Calculated properties

DFT-HSE06 gives a neutral Pd-on-Al antisite (next to 6 Al, 2 Pd and 6 Ru) in orthorhombic Al4PdRu3 (Pmmm, orthorhombic) (32-atom cell) a DOS within ~0.4 eV of EF of 0.286 states/eV per atom.
DFT-HSE06 predicts that Nb substituting for Ti (next to 12 Ti) in Ti4Zn (I4/mmm) (1 in 20) has a DOS within ~0.4 eV of EF of 0.790 states/eV per atom.
DFT-PBEsol predicts that a neutral interstitial N atom in trigonal PtSc6Te2 (P31m, trigonal) (27-atom cell) has a DOS within ~0.4 eV of EF of 0.937 states/eV per atom.
MS0 gives rhombohedral Al4Pd2RuLa (R-3m, rhombohedral) a DOS within ~0.4 eV of EF of 0.394 states/eV per atom.